Pt-doped Σ7 (21-30)[0001] symmetric tilt grain boundary of hcp Ru, area per solute atom of 0.61 nm² | r²SCAN (remark: not checked against measurements; the host has moments that may be an artifact) | free-surface segregation energy, ΔE_seg^FS, relative to substitutional solute in bulk Ru, for the lowest-energy site on either fracture surface (negative = segregation favored): -0.90 eV